DFT results

Task: estimate the DFT (PBEsol) result for ordered Hf0.2Ti0.8Se2 (space group P-3m1).
Answer: electronic DOS in a window of about ±0.4 eV centered on the Fermi energy 0.358 states/eV per atom

Q: What does optB88-vdW give for ordered MgAuAl0.5Ga0.5 (space group P-4m2)?
A: The electronic DOS in a window of about ±0.4 eV centered on the Fermi energy is 0.388 states/eV per atom and the alloy formation enthalpy from the F-43m parent compounds MgAuGa and MgAuAl is -2.115 meV per atom.

Q: What does DFT-LDA give for ordered SrScIn0.75Ga0.25 (space group I4mm) (+2% uniaxial strain parallel to [110])?
A: The electronic DOS in a window of about ±0.4 eV centered on the Fermi energy is 0.789 states/eV per atom.

Q: What does HISS give for ScY2 (space group Cmcm) (in the La2Sc lattice) (remark: doubtful: it relaxed to a cell whose proportions differ from the given one's by over 8%)?
A: The electronic DOS in a window of about ±0.4 eV centered on the Fermi energy is 1.230 states/eV per atom.

Q: What does DFT (PBEsol) give for ordered RuAl0.75Ga0.25 (space group Im-3m)?
A: The electronic DOS in a window of about ±0.4 eV centered on the Fermi energy is 0.777 states/eV per atom, the polycrystalline shear modulus in the Voigt-Reuss-Hill approximation is 112.8 GPa, the Young's modulus (Voigt–Reuss–Hill average) is 289.8 GPa, the ω_max(Γ) of the simulation cell is 357.7 cm^-1, the alloy formation enthalpy from the Pm-3m parent compounds RuAl and RuGa is -4.862 meV per atom and the isotropic Poisson ratio (VRH) is 0.284.

Task: estimate the HSEsol result for ordered WTiS3.5Se0.5 (space group P3m1) ((0001)-plane biaxial strain: -1.5%).
Answer: electronic DOS in a window of about ±0.4 eV centered on the Fermi energy 0.137 states/eV per atom

Q: What does optB88-vdW give for Hg3Mg3S4Se2 (space group P4mm)?
A: The electronic DOS in a window of about ±0.4 eV centered on the Fermi energy is 0.246 states/eV per atom.

Task: estimate the DFT (PBEsol) result for MnP2 (space group P6/mmm) (remark: not the ground state).
Answer: electronic DOS in a window of about ±0.4 eV centered on the Fermi energy 0.836 states/eV per atom, elastic stiffness c11 27.96 GPa, elastic stiffness c12 222.2 GPa, elastic stiffness c13 28.21 GPa, elastic stiffness c33 207.2 GPa and elastic stiffness c44 -64.47 GPa

Task: estimate the N12 result for O4TaV (space group F222) (remark: not the ground state).
Answer: electronic DOS in a window of about ±0.4 eV centered on the Fermi energy 0.585 states/eV per atom and max. atomic spin moment ms 1.539 μ_B

Q: What does r²SCAN+SOC give for Mo4NbW (space group P-1)?
A: The electronic DOS in a window of about ±0.4 eV centered on the Fermi energy is 0.485 states/eV per atom.

Task: estimate the DFT-LDA result for PdC2 (space group Pa-3) (on the lattice of PdN2).
Answer: electronic DOS in a window of about ±0.4 eV centered on the Fermi energy 0.297 states/eV per atom

Task: estimate the BLYP result for C6MoSi4Ta (space group P3m1).
Answer: electronic DOS in a window of about ±0.4 eV centered on the Fermi energy 0.332 states/eV per atom

Q: What does DFT-LDA give for GePt3Se4Te4 (space group Cm)?
A: The electronic DOS in a window of about ±0.4 eV centered on the Fermi energy is 0.363 states/eV per atom.

Q: What does r²SCAN-L give for MgRuO4 (space group Pnc2) (+0.8% biaxial strain in the (001) plane)?
A: The electronic DOS in a window of about ±0.4 eV centered on the Fermi energy is 0.660 states/eV per atom, the strain energy per atom is 0.836 meV per atom and the direction-averaged in-plane stress σip (positive for tension) is 1.807 GPa.

Q: What does TM give for FeMnSi4 (space group P4/mmm)?
A: The electronic DOS in a window of about ±0.4 eV centered on the Fermi energy is 0.449 states/eV per atom, the spin polarization near EF is -29.16 % and the max. atomic spin moment ms is 0.589 μ_B.

Task: estimate the HISS result for CuGaLa (space group Imm2) (in the LaPdGa lattice).
Answer: electronic DOS in a window of about ±0.4 eV centered on the Fermi energy 0.403 states/eV per atom